Relaxed structures from a DFT study of a Ga vacancy near the interface of pseudomorphic Al0.5Ga0.5N on GaN(0001)

They can include metastable forms and reference structures, such as a clean host or a free molecule. Learned potentials proposed many of the starting structures, and made any amorphous part.

A periodic cell (Al80Ga239N320, charge -2, net moment 1 μB), relaxed in HSE06:
639
Lattice="12.7344 11.0283 0 -12.7344 11.0283 0 0 0 25.6158" pbc="T T T"
N 0.003 1.838 0.716
N -4.776 4.594 0.682
N -1.591 4.597 0.721
N 1.59 4.598 0.668
N 4.778 4.597 0.718
N -6.369 7.351 0.68
N -3.181 7.354 0.727
N -0.002 7.352 0.681
N 3.186 7.354 0.725
N 6.365 7.351 0.681
N -11.14 10.108 0.709
N -7.959 10.107 0.666
N -4.774 10.111 0.724
N -1.594 10.109 0.682
N 1.594 10.111 0.728
N 4.773 10.109 0.682
N 7.961 10.111 0.725
N 11.137 10.106 0.668
N -9.551 12.865 0.665
N -6.365 12.868 0.717
N -3.187 12.865 0.681
N 0.001 12.868 0.728
N 3.182 12.867 0.683
N 6.37 12.868 0.727
N 9.548 12.866 0.677
N -4.78 15.621 0.681
N -1.591 15.624 0.726
N 1.589 15.624 0.682
N 4.778 15.625 0.727
N -3.183 18.381 0.725
N -0.003 18.377 0.673
N 3.185 18.379 0.718
Ga -3.185 3.672 1.34
Ga 0.01 3.679 1.342
Ga 3.178 3.67 1.337
Ga -4.782 6.432 1.34
Ga 1.588 6.427 1.339
Ga -6.378 9.19 1.341
Ga -0.006 9.187 1.34
Ga 6.363 9.186 1.34
Ga -7.967 11.942 1.338
Ga -1.599 11.946 1.34
Ga 4.771 11.946 1.34
Ga 11.14 11.94 1.329
Ga -3.192 14.702 1.341
Ga 3.178 14.706 1.341
Ga -4.781 17.457 1.341
Ga 1.587 17.465 1.344
Ga -0.003 20.217 1.337
Ga -1.586 6.435 1.353
Ga 4.78 6.431 1.354
Ga -9.545 9.196 1.351
Ga -3.182 9.194 1.353
Ga 3.189 9.192 1.353
Ga 9.559 9.193 1.353
Ga -11.129 11.945 1.353
Ga -4.776 11.951 1.355
Ga 1.596 11.952 1.353
Ga 7.967 11.95 1.353
Ga -6.367 14.704 1.357
Ga 0.004 14.711 1.354
Ga 6.373 14.709 1.354
Ga -1.584 17.467 1.355
Ga 4.777 17.469 1.356
N -3.181 3.673 3.299
N 0.006 3.681 3.288
N 3.177 3.685 3.273
N -4.775 6.43 3.298
N -1.588 6.433 3.306
N 1.589 6.436 3.295
N 4.777 6.436 3.304
N -9.54 9.19 3.281
N -6.366 9.186 3.294
N -3.181 9.191 3.306
N -0.002 9.191 3.298
N 3.186 9.194 3.306
N 6.365 9.191 3.297
N 9.549 9.189 3.304
N -11.132 11.942 3.287
N -7.957 11.938 3.273
N -4.775 11.948 3.304
N -1.593 11.947 3.298
N 4.774 11.948 3.298
N 7.963 11.949 3.306
N 11.139 11.94 3.28
N 1.594 11.95 3.306
N -6.371 14.702 3.306
N -3.188 14.702 3.297
N 0.002 14.707 3.307
N 3.182 14.706 3.299
N 6.371 14.706 3.306
N -4.78 17.458 3.297
N -1.591 17.46 3.304
N 1.59 17.465 3.298
N 4.777 17.462 3.305
N -0.013 20.215 3.272
Ga 0.028 1.821 3.89
Ga -4.769 4.594 3.941
Ga -1.581 4.589 3.938
Ga 1.601 4.589 3.937
Ga 4.761 4.585 3.949
Ga 3.185 7.349 3.936
Ga -6.369 7.355 3.941
Ga -3.184 7.351 3.936
Ga 0.003 7.351 3.94
Ga 6.366 7.351 3.94
Ga -7.968 10.115 3.941
Ga -4.782 10.109 3.938
Ga -1.593 10.111 3.94
Ga 1.591 10.11 3.936
Ga 4.777 10.111 3.939
Ga 7.961 10.107 3.937
Ga 11.153 10.105 3.937
Ga -3.19 12.865 3.941
Ga -0.002 12.869 3.937
Ga 3.185 12.871 3.939
Ga 6.37 12.866 3.936
Ga 9.564 12.861 3.941
Ga -4.784 15.618 3.942
Ga -1.597 15.625 3.938
Ga 1.592 15.634 3.942
Ga 4.776 15.629 3.938
Ga -3.184 18.377 3.937
Ga -11.142 10.108 3.988
Ga -9.55 12.864 3.991
Ga -6.387 12.857 3.951
Ga 0.001 18.396 3.952
Ga 3.181 18.399 3.951
N -0.224 1.967 5.8
N -11.161 9.951 5.835
N -9.425 12.959 5.837
N -4.768 4.592 5.898
N -1.589 4.605 5.897
N 1.599 4.613 5.892
N 4.789 4.636 5.898
N -6.36 7.348 5.897
N -3.182 7.353 5.894
N 0.003 7.358 5.897
N 3.185 7.365 5.894
N 6.372 7.367 5.896
N -7.956 10.106 5.891
N -4.773 10.103 5.895
N -1.59 10.109 5.897
N 1.591 10.113 5.895
N 4.776 10.114 5.897
N 7.959 10.11 5.895
N 11.132 10.094 5.892
N -6.341 12.857 5.899
N -3.176 12.859 5.896
N 0.002 12.865 5.895
N 3.185 12.868 5.896
N 6.367 12.864 5.894
N 9.546 12.862 5.898
N -4.778 15.621 5.897
N -1.602 15.607 5.895
N 1.592 15.621 5.897
N 4.784 15.614 5.895
N -0.029 18.345 5.9
N -3.193 18.372 5.894
N 3.204 18.357 5.899
Ga 3.19 3.639 6.52
Ga -3.172 3.672 6.53
Ga -4.774 6.434 6.528
Ga -1.59 6.439 6.53
Ga 1.601 6.435 6.53
Ga 4.78 6.442 6.531
Ga -9.595 9.23 6.513
Ga -6.384 9.197 6.526
Ga -3.188 9.191 6.528
Ga 0.001 9.192 6.529
Ga 3.184 9.194 6.529
Ga 6.37 9.195 6.53
Ga 9.554 9.18 6.529
Ga -4.779 11.944 6.529
Ga -1.59 11.948 6.529
Ga 7.958 11.944 6.53
Ga -8.018 11.963 6.514
Ga 1.592 11.95 6.528
Ga 4.776 11.951 6.529
Ga -6.386 14.693 6.518
Ga -3.192 14.696 6.527
Ga -0.002 14.708 6.527
Ga 3.184 14.71 6.527
Ga 6.372 14.703 6.529
Ga -1.599 17.449 6.53
Ga -4.781 17.456 6.527
Ga 1.592 17.48 6.518
Ga 4.776 17.461 6.529
Ga 0.035 20.23 6.52
Ga 0.031 3.712 6.557
Ga 11.128 11.902 6.557
N -3.183 3.677 8.49
N -0.004 3.688 8.499
N 3.187 3.691 8.49
N -4.775 6.433 8.488
N -1.594 6.438 8.492
N 1.592 6.438 8.49
N 4.776 6.443 8.494
N -9.551 9.185 8.489
N -6.368 9.189 8.488
N -3.184 9.191 8.49
N 0 9.193 8.489
N 3.182 9.195 8.491
N 6.366 9.195 8.489
N 9.546 9.187 8.492
N -7.956 11.947 8.486
N -4.773 11.945 8.493
N -1.59 11.947 8.488
N 1.591 11.948 8.49
N 4.774 11.949 8.488
N 7.955 11.948 8.492
N 11.13 11.944 8.497
N -6.369 14.705 8.488
N -3.187 14.7 8.488
N -0.002 14.703 8.49
N 3.184 14.704 8.487
N 6.368 14.703 8.491
N -4.779 17.461 8.488
N -1.6 17.453 8.494
N 1.59 17.459 8.485
N 4.778 17.456 8.493
N -0.012 20.206 8.49
N -11.161 11.956 8.689
Ga 0.023 1.823 9.115
Ga -4.773 4.596 9.117
Ga -1.59 4.595 9.125
Ga 1.602 4.588 9.12
Ga 4.768 4.591 9.114
Ga -6.37 7.357 9.115
Ga -3.187 7.353 9.121
Ga 0.002 7.352 9.118
Ga 3.182 7.351 9.121
Ga 6.367 7.354 9.119
Ga -11.149 10.148 9.077
Ga -7.975 10.118 9.105
Ga -4.785 10.109 9.118
Ga -1.593 10.11 9.118
Ga 1.59 10.11 9.121
Ga 4.776 10.111 9.119
Ga 7.961 10.109 9.122
Ga 11.155 10.105 9.12
Ga -9.588 12.85 9.074
Ga -6.383 12.861 9.11
Ga -3.188 12.864 9.117
Ga -0.003 12.867 9.12
Ga 3.183 12.87 9.117
Ga 6.366 12.866 9.122
Ga 9.554 12.865 9.122
Ga -4.782 15.62 9.113
Ga -1.598 15.62 9.12
Ga 1.591 15.63 9.113
Ga 4.774 15.625 9.12
Ga -3.186 18.378 9.12
Ga 0 18.386 9.111
Ga 3.179 18.393 9.109
N -0.037 1.856 11.115
N -4.776 4.597 11.079
N -1.601 4.603 11.088
N 1.591 4.601 11.085
N 4.776 4.603 11.084
N -6.365 7.352 11.078
N -3.189 7.354 11.084
N 0 7.357 11.08
N 3.179 7.355 11.086
N 6.369 7.358 11.08
N -11.149 10.079 11.1
N -7.957 10.109 11.078
N -4.779 10.107 11.084
N -1.591 10.111 11.078
N 1.588 10.11 11.084
N 4.775 10.112 11.079
N 7.954 10.109 11.086
N 11.139 10.109 11.085
N -9.526 12.884 11.095
N -6.364 12.866 11.082
N -3.18 12.866 11.079
N -0.003 12.864 11.084
N 3.184 12.867 11.078
N 6.36 12.865 11.085
N 9.542 12.869 11.082
N -4.774 15.625 11.077
N -1.597 15.617 11.085
N 1.592 15.622 11.076
N 4.772 15.618 11.084
N -3.19 18.378 11.085
N -0.004 18.372 11.078
N 3.182 18.371 11.081
Ga -11.142 11.948 11.63
Ga -3.186 3.675 11.718
Ga -0.003 3.679 11.712
Ga 3.184 3.671 11.714
Ga -4.781 6.433 11.716
Ga -1.593 6.437 11.707
Ga 1.588 6.43 11.717
Ga 4.777 6.435 11.705
Ga -9.556 9.191 11.698
Ga -6.377 9.192 11.711
Ga -3.186 9.193 11.705
Ga -0.004 9.19 11.717
Ga 3.184 9.192 11.707
Ga 6.364 9.19 11.718
Ga 9.553 9.191 11.706
Ga -7.966 11.95 11.709
Ga -4.778 11.949 11.702
Ga -1.596 11.946 11.716
Ga 1.592 11.949 11.706
Ga 4.771 11.947 11.718
Ga 7.958 11.949 11.708
Ga 11.136 11.948 11.723
Ga -6.37 14.704 11.7
Ga -3.19 14.702 11.715
Ga 0 14.706 11.704
Ga 3.179 14.705 11.715
Ga 6.368 14.706 11.706
Ga -4.78 17.459 11.716
Ga -1.591 17.461 11.703
Ga 1.588 17.463 11.711
Ga 4.774 17.463 11.702
Ga 0.002 20.215 11.714
N -11.114 11.966 13.64
N -3.216 3.66 13.69
N 0.028 3.703 13.674
N 3.152 3.667 13.693
N -4.806 6.416 13.688
N 1.56 6.421 13.69
N -1.563 6.455 13.666
N 4.805 6.455 13.665
N -9.517 9.204 13.666
N -6.396 9.171 13.687
N -3.153 9.209 13.664
N -0.031 9.175 13.688
N 3.213 9.211 13.665
N 6.334 9.175 13.689
N 9.576 9.206 13.666
N -7.984 11.927 13.69
N -1.622 11.93 13.688
N 4.743 11.931 13.689
N 11.103 11.927 13.698
N -4.744 11.965 13.663
N 1.621 11.966 13.664
N 7.985 11.965 13.666
N -6.337 14.723 13.663
N -3.216 14.686 13.687
N 0.029 14.721 13.663
N 3.152 14.686 13.687
N 6.397 14.722 13.665
N -4.808 17.444 13.688
N 1.56 17.442 13.686
N -1.564 17.476 13.664
N 4.806 17.477 13.663
N -0.038 20.196 13.693
Al -9.558 12.863 14.243
Ga 0.008 1.836 14.259
Al -4.777 4.595 14.265
Ga -1.59 4.598 14.279
Al 1.591 4.597 14.265
Ga 4.775 4.597 14.275
Al -6.37 7.352 14.262
Ga -3.183 7.355 14.278
Al -0.003 7.353 14.266
Ga 3.185 7.355 14.277
Al 6.364 7.352 14.265
Ga -11.142 10.118 14.255
Al -7.961 10.109 14.26
Ga -4.776 10.111 14.275
Al -1.595 10.11 14.265
Ga 1.593 10.112 14.279
Al 4.773 10.11 14.266
Ga 7.96 10.111 14.278
Al 11.139 10.107 14.264
Ga -6.368 12.867 14.274
Al -3.187 12.865 14.264
Ga 0.001 12.869 14.278
Al 3.181 12.867 14.266
Ga 6.368 12.868 14.279
Al 9.548 12.865 14.267
Al -4.78 15.622 14.263
Ga -1.592 15.625 14.276
Al 1.589 15.624 14.263
Ga 4.776 15.626 14.276
Ga -3.183 18.381 14.276
Al -0.003 18.38 14.262
Ga 3.184 18.384 14.274
N 0.027 1.856 16.231
N -4.81 4.577 16.164
N -1.567 4.614 16.241
N 1.559 4.58 16.165
N 4.805 4.614 16.238
N -6.4 7.333 16.162
N -0.034 7.336 16.164
N 6.334 7.335 16.163
N -3.157 7.37 16.239
N 3.212 7.371 16.239
N -11.115 10.126 16.229
N -7.991 10.09 16.161
N -4.747 10.126 16.237
N -1.625 10.091 16.164
N 1.619 10.127 16.24
N 4.741 10.092 16.164
N 7.986 10.127 16.24
N 11.107 10.089 16.165
N -9.585 12.848 16.153
N -3.216 12.848 16.163
N 3.15 12.848 16.164
N 9.514 12.849 16.166
N -6.338 12.884 16.237
N 0.028 12.883 16.239
N 6.394 12.883 16.24
N -4.808 15.605 16.162
N -1.564 15.639 16.238
N 1.558 15.603 16.162
N 4.803 15.639 16.238
N -3.156 18.397 16.238
N -0.034 18.359 16.163
N 3.211 18.395 16.237
Ga -3.194 3.672 16.804
Al 0.004 3.678 16.793
Ga 3.174 3.669 16.796
Ga -4.786 6.429 16.803
Al -1.588 6.437 16.8
Ga 1.582 6.429 16.804
Al 4.78 6.436 16.799
Al -9.549 9.194 16.79
Ga -6.378 9.186 16.801
Al -3.18 9.194 16.799
Ga -0.01 9.186 16.805
Al 3.188 9.194 16.801
Ga 6.357 9.185 16.805
Al 9.555 9.193 16.799
Ga -7.971 11.943 16.794
Ga -1.602 11.943 16.804
Ga 4.765 11.943 16.806
Ga 11.135 11.943 16.797
Al -11.139 11.95 16.787
Al -4.772 11.951 16.797
Al 1.596 11.951 16.801
Al 7.963 11.951 16.801
Al -6.363 14.708 16.797
Ga -3.194 14.699 16.803
Al 0.004 14.708 16.799
Ga 3.173 14.7 16.804
Al 6.371 14.708 16.8
Ga -4.785 17.456 16.803
Al -1.588 17.464 16.798
Ga 1.582 17.456 16.801
Al 4.779 17.465 16.798
Ga -0.008 20.215 16.795
N 0.033 3.697 18.691
N -1.559 6.455 18.696
N 4.809 6.455 18.694
N -9.518 9.21 18.688
N -3.15 9.211 18.695
N 3.217 9.212 18.696
N 9.583 9.21 18.695
N -11.109 11.967 18.686
N -4.741 11.967 18.693
N 1.625 11.968 18.697
N 7.991 11.967 18.696
N -6.333 14.725 18.693
N 0.033 14.724 18.695
N 6.4 14.724 18.696
N -1.559 17.48 18.694
N 4.809 17.481 18.694
N -3.217 3.659 18.765
N 3.152 3.659 18.759
N -4.807 6.415 18.764
N 1.559 6.417 18.764
N -6.398 9.172 18.762
N -0.032 9.174 18.765
N 6.334 9.173 18.765
N -7.991 11.93 18.758
N -1.624 11.93 18.765
N 4.743 11.93 18.766
N 11.11 11.93 18.76
N -3.216 14.686 18.764
N 3.151 14.686 18.765
N -4.808 17.443 18.764
N 1.559 17.442 18.762
N -0.033 20.2 18.759
Ga 0.008 1.843 19.326
Al -4.782 4.593 19.333
Ga -1.584 4.6 19.331
Al 1.585 4.592 19.327
Ga 4.782 4.6 19.329
Al -6.374 7.349 19.331
Al -0.006 7.35 19.332
Al 6.361 7.349 19.332
Ga -3.176 7.358 19.333
Ga 3.191 7.358 19.333
Ga -11.135 10.115 19.325
Al -7.966 10.107 19.325
Ga -4.768 10.115 19.332
Al -1.599 10.107 19.334
Ga 1.599 10.115 19.335
Al 4.769 10.107 19.334
Ga 7.966 10.114 19.333
Al 11.137 10.106 19.327
Al -9.557 12.863 19.324
Ga -6.361 12.871 19.328
Al -3.19 12.864 19.332
Ga 0.007 12.872 19.335
Al 3.177 12.864 19.334
Ga 6.375 12.872 19.334
Al 9.545 12.863 19.33
Al -4.782 15.62 19.331
Ga -1.585 15.628 19.333
Al 1.585 15.621 19.332
Ga 4.783 15.629 19.334
Ga -3.176 18.385 19.332
Al -0.006 18.378 19.328
Ga 3.191 18.386 19.328
N -4.812 4.576 21.225
N 1.556 4.576 21.22
N -6.402 7.332 21.223
N -0.036 7.334 21.224
N 6.332 7.333 21.224
N -7.994 10.089 21.217
N -1.627 10.09 21.226
N 4.74 10.09 21.226
N 11.106 10.089 21.22
N -9.586 12.847 21.216
N -3.219 12.847 21.224
N 3.148 12.847 21.227
N 9.515 12.847 21.223
N -4.81 15.604 21.223
N 1.556 15.602 21.224
N -0.036 18.359 21.22
N 0.03 1.856 21.287
N -1.562 4.614 21.292
N 4.806 4.614 21.29
N -3.154 7.371 21.294
N 3.214 7.371 21.293
N -11.113 10.127 21.285
N -4.745 10.127 21.292
N 1.622 10.128 21.296
N 7.988 10.127 21.294
N -6.336 12.884 21.289
N 0.03 12.884 21.296
N 6.397 12.885 21.295
N -1.562 15.641 21.294
N 4.805 15.641 21.294
N -3.154 18.398 21.292
N 3.214 18.397 21.289
Ga -3.194 3.671 21.863
Al 0.005 3.679 21.861
Ga 3.173 3.67 21.858
Ga -4.786 6.428 21.865
Al -1.587 6.437 21.865
Ga 1.581 6.427 21.862
Al 4.78 6.436 21.864
Al -9.546 9.194 21.859
Ga -6.378 9.185 21.861
Al -3.179 9.194 21.866
Ga -0.011 9.185 21.866
Al 3.189 9.194 21.867
Ga 6.357 9.184 21.865
Al 9.556 9.193 21.863
Ga -7.97 11.942 21.858
Ga -1.603 11.942 21.866
Ga 4.765 11.942 21.866
Ga 11.133 11.942 21.86
Al -11.137 11.95 21.857
Al -4.771 11.951 21.864
Al 1.597 11.951 21.868
Al 7.964 11.951 21.865
Al -6.362 14.707 21.862
Ga -3.195 14.699 21.865
Al 0.005 14.708 21.867
Ga 3.173 14.7 21.866
Al 6.372 14.708 21.867
Ga -4.786 17.455 21.865
Al -1.587 17.465 21.864
Ga 1.581 17.457 21.862
Al 4.78 17.465 21.864
Ga -0.01 20.213 21.858
N -9.515 9.21 23.749
N -11.107 11.968 23.748
N -3.218 3.657 23.819
N 0.035 3.697 23.753
N 3.15 3.658 23.812
N -4.809 6.414 23.822
N 1.558 6.416 23.817
N -1.557 6.455 23.758
N 4.811 6.455 23.757
N -6.4 9.17 23.816
N -3.148 9.211 23.76
N -0.034 9.172 23.823
N 3.219 9.212 23.76
N 6.333 9.171 23.822
N 9.584 9.21 23.755
N -7.992 11.928 23.811
N -1.626 11.928 23.823
N 4.741 11.929 23.823
N 11.108 11.928 23.815
N -4.74 11.968 23.756
N 1.627 11.969 23.762
N 7.994 11.968 23.758
N -6.332 14.725 23.754
N -3.218 14.685 23.821
N 0.035 14.725 23.76
N 3.149 14.686 23.823
N 6.403 14.725 23.761
N -4.81 17.442 23.821
N 1.558 17.442 23.816
N -1.558 17.481 23.756
N 4.811 17.482 23.756
N -0.035 20.198 23.812
Ga 0.008 1.84 24.387
Al -4.778 4.593 24.401
Ga -1.585 4.598 24.389
Al 1.589 4.593 24.393
Ga 4.781 4.597 24.389
Al -0.003 7.35 24.4
Al 6.363 7.349 24.401
Al -6.372 7.351 24.4
Ga -3.178 7.356 24.393
Ga 3.189 7.354 24.392
Ga -11.136 10.113 24.386
Al -7.963 10.107 24.394
Ga -4.772 10.113 24.392
Al -1.597 10.108 24.402
Ga 1.597 10.113 24.394
Al 4.772 10.107 24.402
Ga 7.966 10.112 24.392
Al 11.139 10.106 24.393
Al -9.554 12.864 24.393
Ga -6.364 12.87 24.39
Al -3.19 12.864 24.402
Ga 0.004 12.871 24.394
Al 3.18 12.866 24.402
Ga 6.374 12.87 24.394
Al 9.548 12.864 24.397
Al -4.781 15.62 24.401
Ga -1.588 15.628 24.394
Al 1.588 15.624 24.402
Ga 4.781 15.629 24.394
Ga -3.178 18.384 24.392
Al -0.004 18.379 24.397
Ga 3.188 18.385 24.39
